DFT results

amorphous ZnSnO3 network, reaction Sn-O + HF → Sn-F + H-O of one molecule with one Sn-O bond, at one 2.03 Å Sn–O bond chosen for a low-energy product, with the attacked Sn bonded to 5 O and the leaving O bonded to 3 Sn at 114° and 144° to the bond, in the product by r2SCAN+rVV10 (remark: a learned potential made the glass; other bonds change too; the molecule splits at another bond first; the attacked bond doesn't fully break) -> Bader charge on Sn at the site of attack 2.55 e, AIM charge on the departing oxygen atom -1.34 e, net Bader charge on the reacting molecule's F -0.79 e, partial charge (Bader) on the transferred H 0.67 e
amorphous SnO2, reaction Sn-O + NH3 → Sn-NH2 + H-O of one molecule with one Sn-O bond, at one 2.04 Å bond picked for a low product, with the attacked Sn bonded to 6 O, and the leaving O to 2 Sn at an angle of 141° to the bond, in the product by r2SCAN+rVV10 (remark: a learned potential made the glass; other bonds change too) -> Bader charge on Sn at the site of attack 2.54 e, AIM charge on the departing oxygen atom -1.33 e, net Bader charge on the reacting molecule's N -1.42 e, partial charge (Bader) on the transferred H 0.65 e